orthorhombic Zn3RhGa2 (space group #71) by r²SCAN -> lowest optical phonon at the zone centre (negative if imaginary) 42.61 cm⁻¹
triclinic Ti2Sn2Te3SSe4 (space group #1), +3.6% shear strain between [010] and [001] by SevenNet-l3i5 (machine-learned potential) -> lowest optical phonon at the zone centre (negative if imaginary) 13.16 cm⁻¹
monoclinic ZrS3 (space group #11), +2% uniaxial strain along [100], other dimensions held by PET-OMat-S+D3(BJ) (machine-learned potential) -> lowest optical phonon at the zone centre (negative if imaginary) 73.29 cm⁻¹
tetragonal LiZn2ScSe4 (space group #121) by HISS -> lowest optical phonon at the zone centre (negative if imaginary) 74.68 cm⁻¹
rhombohedral Na2PtI6 (space group #148), -1.5% uniaxial strain along [11-20] by HSE06+D3(BJ) -> lowest optical phonon at the zone centre (negative if imaginary) 37.85 cm⁻¹
triclinic ZnPSe2S (space group #2) by HSE06+D3(BJ) -> lowest optical phonon at the zone centre (negative if imaginary) 50.57 cm⁻¹
Mg2Zn3SSe4 (space group R3m), -1.6% biaxial strain in the (10-10) plane by r²SCAN -> lowest optical phonon at the zone centre (negative if imaginary) 35.88 cm⁻¹
triclinic ordered Si0.5Ge0.5O2 (space group #1) by HSE -> lowest optical phonon at the zone centre (negative if imaginary) 58.52 cm⁻¹